GGA-PBEsol predicts that HgCdSe₂ (space group P4/mmm, tetragonal) (keeping the CdHgS₂ lattice) has an elastic stiffness constant C13 of 76.50 GPa, an elastic stiffness constant C33 of 227.7 GPa, an elastic stiffness constant C44 of 21.08 GPa, a νH of 0.369, a longitudinal sound speed in the polycrystalline material of 4.237 km/s and a polycrystalline shear wave velocity of 1.929 km/s.
AM05 predicts that ZnLiTlS₂ (space group I4̄m2, tetragonal) has an elastic stiffness constant C13 of 24.13 GPa, an elastic stiffness constant C33 of 54.94 GPa, an elastic stiffness constant C44 of 12.11 GPa, a νH of 0.301, a longitudinal sound speed in the polycrystalline material of 3.382 km/s and a polycrystalline shear wave velocity of 1.804 km/s.
r²SCAN predicts that Sn₂ZnNi₉ (space group P4/mmm, tetragonal) has an elastic stiffness constant C13 of 153.3 GPa, an elastic stiffness constant C33 of 251.4 GPa, an elastic stiffness constant C44 of 115.5 GPa, a largest atomic spin magnetic moment of 0.587 Bohr magnetons, a νH of 0.305 and a longitudinal sound speed in the polycrystalline material of 5.604 km/s.
LDA gives δ1-MoN an elastic stiffness constant C13 of 253.9 GPa, an elastic stiffness constant C33 of 815.5 GPa, an elastic stiffness constant C44 of 143.3 GPa, a νH of 0.288, a longitudinal sound speed in the polycrystalline material of 8.395 km/s and a polycrystalline shear wave velocity of 4.578 km/s.
HSE gives SnAgPd₂ (space group P4/mmm, tetragonal) (keeping the Pd₂CuSn lattice) an elastic stiffness constant C13 of 191.4 GPa, an elastic stiffness constant C33 of 253.1 GPa, an elastic stiffness constant C44 of 84.11 GPa, a νH of 0.373, a longitudinal sound speed in the polycrystalline material of 4.928 km/s and a polycrystalline shear wave velocity of 2.221 km/s.
GGA-PBEsol gives OsMn₃Y₂Si₄ (space group P4̄m2, tetragonal) an elastic stiffness constant C13 of 102.2 GPa, an elastic stiffness constant C33 of 256.1 GPa, an elastic stiffness constant C44 of 99.27 GPa, a largest atomic spin magnetic moment of 2.380 Bohr magnetons, a νH of 0.268 and a longitudinal sound speed in the polycrystalline material of 6.210 km/s.
LDA gives AlB2-type VB₂ (space group P6/mmm, hexagonal) an elastic stiffness constant C13 of 144.8 GPa, an elastic stiffness constant C33 of 537.6 GPa, an elastic stiffness constant C44 of 256.1 GPa, a νH of 0.169, a longitudinal sound speed in the polycrystalline material of 11.20 km/s and a polycrystalline shear wave velocity of 7.064 km/s.
r²SCAN predicts that Co₃Mn₂Si (space group P6₃/mmc, hexagonal) has an elastic stiffness constant C13 of 81.64 GPa, an elastic stiffness constant C33 of 309.3 GPa, an elastic stiffness constant C44 of 62.80 GPa, a largest atomic spin magnetic moment of 3.774 Bohr magnetons, a νH of 0.281 and a longitudinal sound speed in the polycrystalline material of 6.184 km/s.
GGA-PBEsol predicts that CsTl2TaSe4 (space group I-42m) has an elastic stiffness constant C13 of 6.32 GPa, an elastic stiffness constant C33 of 30.22 GPa, an elastic stiffness constant C44 of 2.69 GPa, a νH of 0.353 and a longitudinal sound speed in the polycrystalline material of 2.048 km/s.
r²SCAN predicts that Ir₉FeV₂ (space group P4/mmm, tetragonal) (remark: not the ground state) has an elastic stiffness constant C13 of 227.8 GPa, an elastic stiffness constant C33 of 532.5 GPa, an elastic stiffness constant C44 of 251.6 GPa, a largest atomic spin magnetic moment of 3.316 Bohr magnetons, a νH of 0.239 and a longitudinal sound speed in the polycrystalline material of 5.683 km/s.
r²SCAN gives NaKRbAs (space group P6₃mc, hexagonal) an elastic stiffness constant C13 of 9.09 GPa, an elastic stiffness constant C33 of 22.92 GPa, an elastic stiffness constant C44 of 9.15 GPa, a νH of 0.242, a longitudinal sound speed in the polycrystalline material of 3.316 km/s and a polycrystalline shear wave velocity of 1.933 km/s.
GGA-PBEsol gives CuCNSe (space group P6₃mc, hexagonal) an elastic stiffness constant C13 of 31.51 GPa, an elastic stiffness constant C33 of 188.2 GPa, an elastic stiffness constant C44 of 8.44 GPa, a median optical excitation energy of 4.893 eV, a νH of 0.359 and a longitudinal sound speed in the polycrystalline material of 4.305 km/s.
r²SCAN predicts that Ga₅Fe (space group I4/mcm, tetragonal) has an elastic stiffness constant C13 of 48.90 GPa, an elastic stiffness constant C33 of 180.4 GPa, an elastic stiffness constant C44 of 31.98 GPa, a largest atomic spin magnetic moment of 1.778 Bohr magnetons, a νH of 0.274 and a longitudinal sound speed in the polycrystalline material of 4.505 km/s.
r2SCAN+D3(BJ) predicts that As2S2Se (space group R-3m) has an elastic stiffness constant C13 of 18.01 GPa, an elastic stiffness constant C33 of 41.65 GPa, an elastic stiffness constant C44 of 18.92 GPa and a νH of 0.234.
r2SCAN+D3(BJ) predicts that LaFAt₂ (space group R3m, rhombohedral) has an elastic stiffness constant C13 of 8.43 GPa, an elastic stiffness constant C33 of 30.61 GPa, an elastic stiffness constant C44 of 6.43 GPa and a νH of 0.289.
LDA gives MnNbAs (space group P6̄2m, hexagonal) (remark: not the ground state; doubtful: it relaxed to a cell whose proportions differ from the given one's by over 8%) an elastic stiffness constant C13 of 205.6 GPa, an elastic stiffness constant C33 of 324.5 GPa, an elastic stiffness constant C44 of 107.5 GPa, a largest atomic spin magnetic moment of 0.417 Bohr magnetons, a magnetocrystalline anisotropy energy (positive for an easy axis) of -0.009 meV/atom and a magnetocrystalline anisotropy constant K (K > 0 for an easy axis) of -0.110 MJ/m³.